Calculated properties

r²SCAN+rVV10 predicts that orthorhombic magnesium tetraboride (101)/cubic sodium fluoride (100) has a W$_{sep}$ of 0.79 J/m2, a shortest interatomic distance across the interface of 1.77 Å and a potential step due to the interface dipole of 2.61 eV. HSE06 + SOC predicts that the Zn$_{0.375}$Mg$_{0.625}$S$_{0.75}$Se$_{0.25}$–germanium heterointerface, coherently strained to (110)-oriented GaAs has a valence band offset E$_v$(Zn$_{0.375}$Mg$_{0.625}$S$_{0.75}$Se$_{0.25}$) − E$_v$(Ge) of -2.500 eV, a theoretical band gap E$_g$ of Zn$_{0.375}$Mg$_{0.625}$S$_{0.75}$Se$_{0.25}$ of 3.490 eV and a theoretical band gap E$_g$ of Ge of 0.711 eV.